{"formula": "Ga3RhN20O56", "sg": "P1", "xc": "r2SCAN+rVV10", "total magnetic moment per atom [μB per atom]": 0.00}
{"formula": "CrHgTeO6", "sg": "C2/c", "xc": "r2SCAN+rVV10", "ΔHf [eV/atom]": -1.33}
{"formula": "MgBeSn2As4", "sg": "I-4", "case": "(110) surface", "xc": "r2SCAN+rVV10", "specific surface energy [J/m²]": 0.84}
{"formula": "Zr3P", "sg": "P42/n", "case": "(411) surface", "xc": "DFT-r2SCAN", "electron work function [eV]": 3.72}
{"formula": "(100) IrMgLa2O6 surface", "sg": "P2_1/c", "xc": "DFT-r2SCAN", "specific surface energy [J/m²]": 1.58}
{"formula": "Al5Rh3", "sg": "Cmmm", "xc": "r2SCAN, from the Fermi surface", "average plasma frequency [eV]": 4.66}
{"formula": "Ga2GeSe", "sg": "I-42d", "xc": "the study of doping limits (r2SCAN+rVV10, against HSE06's band edges)", "n-type doping limit below the CBM [eV]": 0.22, "E_pin(p-type) − E_VBM [eV]": 0.13, "max(n-type doping limit below CBM, p-type doping limit above VBM) [eV]": 0.22}
{"formula": "Nb6OsPt", "sg": "Pm-3", "case": "(210) surface", "xc": "DFT-r2SCAN", "electron work function [eV]": 4.11}